| compound | space group | system | theory | E_form [eV/atom] |
|---|---|---|---|---|
| La2Au2AlInGa4 | Pmm2 | 1 + 1 superlattice | GGA-PBEsol | -0.67 |